Zn_Al near the a-Al2O3/a-InGaZn4O7 interface (5.2 Å from interface 1 in a-Al2O3, coordinated by 4 O) was studied in TASK (remark: one site in one model; shallow levels aren't counted), where its equilibrium charge state over the entire bandgap of amorphous InGaZn4O7 equals -1 e. near-interfacial V_O in an amorphous HfO2/InGaZn4O7 bilayer, both layers amorphous (a-HfO2 side of interface 1, d = 0.2 Å) was studied in r2SCAN (remark: one site in one model; shallow levels aren't counted; the defect moves or rebonds away from this site; a lower structure may be missing), where its equilibrium charge state over the entire bandgap of amorphous InGaZn4O7 equals 2 e.